First-principles data

TbHoCo4 (F-43m) by r²SCAN -> E_form -0.1 eV/atom
Mg2Hg (Pnma) by r²SCAN -> density 6.64 g/cc, E_hull (compound itself excluded from the hull) -12 meV/atom, E_coh 1.52 eV/atom, DOS at E_F 0.34 per eV per atom
Y2Si3 (P-1) by GGA-PBEsol -> modulus of elasticity in shear 57 GPa, Young's modulus 140 GPa
Ba3WN4 (Pbca) by r²SCAN -> density 6.24 g/cc, E_hull (compound itself excluded from the hull) -193 meV/atom, E_coh 5.29 eV/atom
Mn2Ni2GeSi (Pmc2_1) by r²SCAN -> average vacancy-set energy 1.31 eV
V5Ge (P42/mmc) by r²SCAN -> mean atomic volume 13 Å³/atom
Ba3Ti2O7 (I4/mmm) by HSE06 -> computed bandgap 3.4 eV
YNb3O9 (C2/c) by r²SCAN -> mean atomic volume 21 Å³/atom
ScWN3 (R3c) by r²SCAN -> mean atomic volume 12 Å³/atom
Mg2In2Te5 (C2), neutral Mg vacancy (V_Mg), Mg-rich chemical potentials by r²SCAN -> energy of formation 3.5 eV
Pb24O23Te (011) surface (Amm2) by r²SCAN+rVV10 -> surface energy per unit area 0.3 J m⁻²
RhCu3 (I4/mmm), (112) surface by r²SCAN -> H2O adsorption energy (r2SCAN) -0.55 eV, NH3 adsorption energy (r2SCAN) -1.08 eV, adsorption energy of H2O relative to that of NH3 at the r²SCAN level 0.53 eV
Hf2NbC2 (C2/c), Zr at infinite dilution by r²SCAN -> dissolution energy of zirconium -0.42 eV, heat of solution of zirconium at its solubility limit -0.11 eV, Zr impurity relaxation volume Ω_rel 1.2 Å3
Ca2AgSi3 (111) surface (Fmmm) by RPBE -> nitrogen adsorption energy calculated with the RPBE functional -0.49 eV
MnZn13 (C2/m), (20-1) surface by r²SCAN -> surface energy per unit area 0.8 J m⁻²
Zr3Sn2 (301) surface (P4/mbm) by r²SCAN -> work function φ 4.0 eV
ScCrTeO6 (P321), neutral O vacancy (V_O), O-rich chemical potentials by r²SCAN -> energy of formation 3.6 eV
Pb2AuI7 (012) surface (P-1) by r²SCAN+rVV10 -> surface energy per unit area 0.2 J m⁻²
Ca2V3O8 (C2/m) by r²SCAN+U -> modulus of elasticity in shear 58 GPa, Young's modulus 151 GPa
LaAuSb2 (P4/nmm) by GGA-PBEsol -> average vacancy-set energy 1.16 eV
SrTi8Sn15O32 (Cm) by r²SCANh -> mean atomic volume 15 Å³/atom
ZrO2 (P42/nmc) by r²SCAN -> bulk modulus 188 GPa; vs observed: ZrO2 (ZrO2 type, 7-coordinated, P21/c): bulk modulus 210 GPa
Tb5ZnS4 (I4/m) by r²SCAN -> mean atomic volume 22 Å³/atom
NaNbS2 (P63/mmc) by r²SCAN -> density 4.18 g/cc, E_hull (compound itself excluded from the hull) -53 meV/atom, E_coh 4.79 eV/atom